DFT results

With DFT-LDA, we obtain for Sc₄Ag₂ZnCd [C2/m] (remark: doubtful: it includes the strain energy of another functional's geometry) an E_f of -0.31 eV atom⁻¹. With r²SCAN, we obtain for Zr₂Ir₆B (111) [Fm-3m] (film 13.9 angstroms in thickness) an electronic DOS in a window of about ±0.2 eV centered on the Fermi energy of 0.437 states/eV per atom. With GGA-PBEsol, we obtain for Mo₃GeSi₅ [Imm2] an E_f of -0.53 eV atom⁻¹. Calculations on niobium triselenide [P2₁/m] with HSE06+D3(BJ) yield an electronic DOS in a window of about ±0.4 eV centered on the Fermi energy of 0.227 states/eV per atom. With HSE12, we obtain for a neutral vacant Al site in D019 trinickel aluminide (24-atom simulation cell) an electronic DOS in a window of about ±0.4 eV centered on the Fermi energy of 0.235 states/eV per atom, an electron spin polarization in an energy window around E_F of -0.48 %, a M_tot per cell of 12.72 μB and a largest local magnetic moment (spin contribution) of 0.915 μB. With mTASK, we obtain for W₆Ag (10-10) [R-3] (film 6.9 angstroms in thickness) a workfunction of 4.10 eV. Calculations on zirconium germanate (110) [I4₁/amd] (film 7.1 angstroms in thickness) with HSE yield a CBM depth below vacuum of 3.60 eV. With r²SCAN, we obtain for Mg₃RhPt₂ [P-3m1] a computed energy band gap of 0.00 eV. With SevenNet-0+D3(BJ) (machine-learned potential), we obtain for Sn₂GeSi [P2₁/m] an E_f of 0.10 eV atom⁻¹. With HISS, we obtain for the (010) surface of AgCu5 [Cmmm] (5.5 Å film) a computed energy band gap of 0.00 eV. With GGA-PBEsol, we obtain for RbK₂Bi (11-20) [P-6m2] (film 6.2 angstroms in thickness) a surface energy of 0.17 J m-2. With HISS, we obtain for α-PbO2-type titanium dioxide (110) (film 10.5 angstroms in thickness) a CBM depth below vacuum of 4.00 eV. As measured, TiO2 (phase not stated) has an electron affinity of 4.8 eV (single crystal, (110) face, derived from measured work function minus bulk Fermi level depth, UPS and conductivity). With HSEsol, we obtain for Mn₂IrN (11-20) [P-6m2] (film 11.9 angstroms in thickness) a largest local magnetic moment (spin contribution) of 3.831 μB. Calculations on Sn₄SbP₂ (10-11) [R-3m] (film 10.5 angstroms in thickness) with optB88-vdW yield a workfunction of 4.62 eV. Calculations on NbCu₂ (11-20) [P6/mmm] (film 10.6 angstroms in thickness) with HSE12s+SOC yield a computed energy band gap of 0.00 eV. With DFT-LDA, we obtain for the neutral P self-interstitial in La₈AsP₃Te₄ [R-3m] (vs. pure elements, 32 atoms/cell) (remark: doubtful: it includes the strain energy of another functional's geometry) an E_f of 1.01 eV. With PET-OMat-S (machine-learned potential), we obtain for Ti₄C₂GeSn [P-6m2] an E_f of -0.79 eV atom⁻¹. Calculations on neutral As on the Ti site in ZrTiAs₂Te₂ [Imm2] (vs. pure elements, 30 atoms/cell) with r²SCAN yield an E_f of 4.31 eV. Calculations on the (010) surface of orthorhombic-I HfO2 [Pbca] (10.0 Å film) with r²SCAN yield a surface energy of 2.06 J m-2. Calculations on Hf3Zr2MnGaSb2 [Amm2] with HSE yield a magnetic moment per atom of 0.41 μB per atom. With r2SCAN+SOC, we obtain for Cr3Si-type Ti₃Pt an electronic DOS in a window of about ±0.4 eV centered on the Fermi energy of 1.172 states/eV per atom. Calculations on GaAl₃BAs₅ [Imm2] with GGA-PBEsol yield a CBM effective mass of 0.18 m0. Calculations on Cl incorporated on the O sublattice (site 1 of 4) in MgHfTi₂O₇ [C2] (substitution level 1/21) with HSE yield a length of lattice vector a of 6.364 Å, a unit-cell parameter b of 8.892 Å, a c lattice constant of 5.235 Å, an average of the 3 shortest interatomic distances from the doping site of 2.497 Å and a volume change per atom of 2.115 %. With HSE, we obtain for a (11-20)-oriented film of KScSe₂ (ca. 14 Å thick, in the ordered crystal's own setting, outermost K sites occupied by Rb) a CBM depth below vacuum of 2.15 eV.